Computed values

DFT-LDA gives neutral antisite In on the La sublattice in La2Zn3InAl4 (space group P-4m2) (30-atom supercell, elemental reference states) (remark: doubtful: it includes the strain energy of another functional's geometry) a ΔE_f of 3.43 eV.

vdW-DF-cx predicts that neutral antisite Zn on the Ag sublattice (14-fold site) in LaAg9Zn3 (space group P-1) (26-site supercell) has an electronic density of states near the Fermi level (within about 0.4 eV) of 0.407 states/eV per atom.

MACE-MPA-0 (machine-learned potential) gives Rh8FeCo (space group Cmmm) an isotropic aggregate V_S of 3.378 km s⁻¹ and a Θ_D (elastic) of 467.4 K.

MEAM (force field) predicts that the (110) face of V8Co (space group I4/mmm) (slab thickness = 12.3 Å) has a surface energy of 2.58 J m-2.

r2SCAN meta-GGA predicts that the (001) face of LaNiGe2 (space group Cmcm) (slab thickness = 6.3 Å) has a vacuum work function of 3.82 eV.

HISS gives the (010) face of In2Al (space group Fddd) (slab thickness = 9.7 Å) (remark: doubtful: it includes the strain energy of another functional's geometry) a surface energy of 0.53 J m-2.

AM05 predicts that Bi2Ge3O9 (space group P6_3/m) (remark: doubtful: it includes the strain energy of another functional's geometry) has a ΔE_f of -1.50 eV atom⁻¹.

r2SCAN meta-GGA gives HfIrNi (space group P2_1/m) an a-axis length of 4.186 angstrom, a b of 4.989 angstrom, a lattice constant c of 4.942 angstrom, a crystallographic density D_x of 15.25 g/cm^3, an average nearest-neighbor distance ⟨d_NN⟩ of 2.593 angstrom and a mean Hf–neighbor distance (15 nearest neighbors) of 3.000 angstrom.